1. iron tungsten molybdenum oxide (Fe2W2MoO12) [#14]: r2SCAN+U calculated band gap once filled with Li 1.04 eV